Computed values

According to r2SCAN, Fe<sub>8</sub>Rh<sub>3</sub>Pd (I4/mmm) has a formation energy of -0.14 eV per atom.
According to r²SCAN+rVV10, AgHgBr<sub>3</sub> (Cm) has a formation energy of -0.47 eV per atom.
At the r2SCAN level, Fe<sub>6</sub>CoPt<sub>2</sub> (I4/mmm) shows a formation energy of -0.18 eV per atom.
According to r2SCAN, AlNb<sub>2</sub>N<sub>3</sub> (R-3m) has a formation energy of -1.36 eV per atom.